DFT results

With r²SCAN+U+rVV10, we obtain for Br9 Cs3 Mo2 (#194) a cesium phonon band centre of 52 cm^-1, a molybdenum phonon band centre of 175 cm^-1 and a bromine phonon band centre of 106 cm^-1. With r2SCAN, we obtain for Al2 Bi2 O7 Sr1 (#155) a strontium phonon band centre of 125 cm^-1, a bismuth phonon band centre of 110 cm^-1, an aluminum phonon band centre of 479 cm^-1 and an oxygen phonon band centre of 432 cm^-1. Calculations on Ti$_{2}$GeC MAX phase (#194) with r2SCAN yield a titanium phonon band centre of 283 cm^-1, a germanium phonon band centre of 145 cm^-1 and a carbon phonon band centre of 596 cm^-1. Calculations on Ca4 F2 O3 (#12) with r2SCAN yield a calcium phonon band centre of 239 cm^-1, an oxygen phonon band centre of 353 cm^-1 and a fluorine phonon band centre of 267 cm^-1. Calculations on Ge1 O3 Sr1 (#19) with r2SCAN yield a strontium phonon band centre of 124 cm^-1, a germanium phonon band centre of 290 cm^-1 and an oxygen phonon band centre of 439 cm^-1. With r²SCAN+rVV10, we obtain for NaMgSb (P4/nmm) a sodium phonon band centre of 118 cm^-1, a magnesium phonon band centre of 223 cm^-1 and an antimony phonon band centre of 98 cm^-1. Calculations on CaSnWO6 (P-31c) with r2SCAN yield a calcium phonon band centre of 190 cm^-1, a tin phonon band centre of 202 cm^-1, a tungsten phonon band centre of 175 cm^-1 and an oxygen phonon band centre of 454 cm^-1. Calculations on Fe1 Ge3 Pr1 (#107) with r2SCAN yield a praseodymium phonon band centre of 101 cm^-1, an iron phonon band centre of 238 cm^-1 and a germanium phonon band centre of 146 cm^-1.